1. Cd3ZnS4 [Cm], -2.4% uniaxial strain along [100]: optB88-vdW mean electron mass 0.13 electron masses